Calculated properties

Calculations on CrFeH [Pmma] (+1.5% biaxial strain in the (100) plane, other dimensions held) with hybrid DFT (HSE06) yield a calculated band gap of 0.0 eV.

With hybrid DFT (HSE06), we obtain for monoclinic SnGeSeTe [Pm] a calculated smallest direct gap of 1.061 eV.

With TPSS, we obtain for NbTe [P63/mmc] a density of states within about 0.2 eV of the Fermi level of 0.472 states/eV per atom and a mean Fermi velocity of 4.051 10⁵ m/s.

Calculations on tetragonal Sc₂MnCdC [P4/mmm] with PBEsol+DMFT (remark: not the ground state) yield a largest lasting moment of a d shell in the paramagnet of 1.191 μB, a largest instantaneous moment of a d shell of 2.226 μB and a mass enhancement of the quasiparticles of 1.854.

Calculations on orthorhombic HoSCl [Pmmn] (under 2 GPa) with MACE-MPA-0+D3(BJ) (machine-learned potential) yield a volume of 24 Å³/atom.

With r2SCAN+D3(BJ), we obtain for cubic Ag₁₅P₄S₁₆Cl₃ [I4̄3d] (-3% biaxial strain parallel to (110)) (remark: doubtful: the cells may differ in a second way, such as a distortion that only some of them made, so their differences needn't come from the stated change) an energy relative to the unstrained cell of -0.264 meV/atom and a mean in-plane stress, positive in tension of -0.827 GPa.

Calculations on orthorhombic Zn₂CuGaSe₄ [Amm2] with DFT-PBEsol yield an energy of formation of -0.5 eV/atom.

With PET-OMat-S (machine-learned potential), we obtain for bcc Fe [Im-3m] (-0.8% uniaxial strain along [111]) an energy relative to the unstrained cell of 0.546 meV/atom and a uniaxial stress, positive in tension of -1.959 GPa.

With PBEsol0, we obtain for triclinic Zn₃PbHg₂S₆ [P1] (lattice parameters set to Zn₃CdHg₂S₆ values) a calculated smallest direct gap of 2.906 eV.

Calculations on rhombohedral InGeP [R3m] with hybrid DFT (HSE06) (remark: doubtful: it includes the strain energy of another functional's geometry) yield an energy of formation of 0.1 eV/atom.

Calculations on monoclinic La₂CdSi₂ [C2/m] with DFT-PBEsol yield a volume of 24 Å³/atom.

With HSE12s, we obtain for hexagonal Ti₅Ta [P6̄2m] a volume of 17 Å³/atom.